| Compound | Space group | Case | Functional | Result |
|---|---|---|---|---|
| Hf4Ir3RhAs4 | P-43m | - | r2SCAN | volumetric mass density 12.53 g/cm³; avg. NN distance rNN 2.624 Å; cell length a 6.076 Å; avg. distance from Rh to its 8 NNs 2.623 Å; avg. distance from Ir to its 8 NNs 2.634 Å |
| Zr4Co7Ge6 | Im-3m, No. 229 | point defect Fe_Co (6-fold site), 1 in 14 | HSE06 | DOS within ~0.4 eV of EF 0.386 states/eV per atom |